Calculated properties

r2SCAN+rVV10 gives Y3HgSe2 (P-3m1) (face: (0 0 1)) a Wulff-shape surface energy Σγ_hkl A_hkl/ΣA_hkl of 0.93 J/m^2, an equilibrium crystal shape (ECS) flatness of 1, an elongation of the Wulff shape of 1.06, a formation energy E_f of 5 nm NPs of -1.366 eV/atom and a proportion of the equilibrium crystal habit covered by {001} faces of 0.0 %.
r²SCAN predicts that MnIrO₄ (Cmmm) has a Wulff-shape surface energy Σγ_hkl A_hkl/ΣA_hkl of 1.51 J/m^2, a largest {hkl} Wulff area fraction of 38 %, an equilibrium crystal shape (ECS) flatness of 1.5, an elongation of the Wulff shape of 1.091, an ECS sphericity of 0.89 and a formation energy E_f of 5 nm NPs of -1.316 eV/atom.
r²SCAN predicts that EuCu (Pnma) has a Wulff-shape surface energy Σγ_hkl A_hkl/ΣA_hkl of 0.776 J/m^2, a largest {hkl} Wulff area fraction of 19 %, an equilibrium crystal shape (ECS) flatness of 1.01, an elongation of the Wulff shape of 1.07, an ECS sphericity of 0.96 and a formation energy E_f of 5 nm NPs of 0.034 eV/atom.
r²SCAN gives Fe₅Ni₆Si (Pmmm) a Wulff-shape surface energy Σγ_hkl A_hkl/ΣA_hkl of 2.28 J/m^2, an equilibrium crystal shape (ECS) flatness of 1.05, an elongation of the Wulff shape of 1.007, an ECS sphericity of 0.94 and a formation energy E_f of 5 nm NPs of 0.027 eV/atom.
GGA-PBEsol predicts that Li₂MgPb (Fm3̄m) has a Wulff-shape surface energy Σγ_hkl A_hkl/ΣA_hkl of 0.644 J/m^2, an equilibrium crystal shape (ECS) flatness of 1, an elongation of the Wulff shape of 1, an ECS sphericity of 0.95 and a formation energy E_f of 5 nm NPs of -0.188 eV/atom.
r²SCAN predicts that Fe3Al2Ge (P-3m1) has a Wulff-shape surface energy Σγ_hkl A_hkl/ΣA_hkl of 1.46 J/m^2, a largest {hkl} Wulff area fraction of 50 %, an equilibrium crystal shape (ECS) flatness of 1, an elongation of the Wulff shape of 1.15, an ECS sphericity of 0.95 and a formation energy E_f of 5 nm NPs of 0.077 eV/atom.
r2SCAN+rVV10 predicts that ScZr7N8 (C2/m) has a Wulff-shape surface energy Σγ_hkl A_hkl/ΣA_hkl of 1.86 J/m^2, an equilibrium crystal shape (ECS) flatness of 1, an elongation of the Wulff shape of 1, an ECS sphericity of 0.81 and a formation energy E_f of 5 nm NPs of -1.858 eV/atom.
r2SCAN+rVV10 gives Ho₄In₃ (I4/mmm) a Wulff-shape surface energy Σγ_hkl A_hkl/ΣA_hkl of 1.20 J/m^2, an equilibrium crystal shape (ECS) flatness of 1, an elongation of the Wulff shape of 1.01, an ECS sphericity of 0.95 and a formation energy E_f of 5 nm NPs of -0.281 eV/atom.
r2SCAN+rVV10 gives Mo₃N₂ (Immm) a Wulff-shape surface energy Σγ_hkl A_hkl/ΣA_hkl of 2.34 J/m^2, a largest {hkl} Wulff area fraction of 29 %, an equilibrium crystal shape (ECS) flatness of 1.08, an elongation of the Wulff shape of 1.17, an ECS sphericity of 0.91 and a formation energy E_f of 5 nm NPs of -0.217 eV/atom.
r²SCAN gives Ti₂V₂C₃ (R3̄m) a Wulff-shape surface energy Σγ_hkl A_hkl/ΣA_hkl of 2.22 J/m^2, a largest {hkl} Wulff area fraction of 67.6 %, an equilibrium crystal shape (ECS) flatness of 1, an elongation of the Wulff shape of 1.02, an ECS sphericity of 0.88 and a formation energy E_f of 5 nm NPs of -0.604 eV/atom.
r2SCAN+rVV10 predicts that CuZn₂AlSe₄ (I4̄) (face: (1 0 1)) has a Wulff-shape surface energy Σγ_hkl A_hkl/ΣA_hkl of 0.65 J/m^2, an elongation of the Wulff shape of 1, an ECS sphericity of 0.89, a formation energy E_f of 5 nm NPs of -0.662 eV/atom and a proportion of the equilibrium crystal habit covered by {101} faces of 0.0 %.
r²SCAN predicts that TiTcGa (P-3m1) has a Wulff-shape surface energy Σγ_hkl A_hkl/ΣA_hkl of 1.876 J/m^2, a largest {hkl} Wulff area fraction of 37 %, an equilibrium crystal shape (ECS) flatness of 1.15, an elongation of the Wulff shape of 1, an ECS sphericity of 0.94 and a formation energy E_f of 5 nm NPs of -0.190 eV/atom.